Calculated properties

SrAu2In2 [Pnma]
functional: r²SCAN
density of states at the Fermi level: 0.43 per eV per atom

La2Ir4GaAs3 [P-4m2]
functional: r²SCAN
density of states at the Fermi level: 0.57 per eV per atom